DFT results

compound & space group & case & theory & remark & result \\
\hline
B-Ta2O5 & C2/c & Pt on Ta's site & DD-RSH-CAM & spin-orbit coupling matters here, and is left out; less sure for a partly filled d or f shell; a charge may not be stable & (2+/+) level relative to the valence band maximum 1.54 eV; (2+/+) level's depth below the conduction band minimum 4.11 eV; (+/0) level relative to the valence band maximum 1.76 eV; (+/0) level's depth below the conduction band minimum 3.89 eV \\
gas-phase dissociative electron attachment e⁻ + AlH(nBu) → AlH⁻ + nBu & - & - & PBE0-D3(BJ)//ωB97X-D3(BJ) & not checked against measurements & thermodynamic energy threshold E_thr at 0 K 1.56 eV \\